phosphorus-containing Σ = 5 (001) twist boundary in face-centred cubic Cu, Cu-site substitution, solute areal density 1.56 nm⁻² by r²SCAN (remark: the solute changed the boundary's structure) -> shortest P-Cu distance 2.28 Å, Bader charge of the P solute -0.58 e, expansion normal to the boundary, relative to the clean one 0.02 Å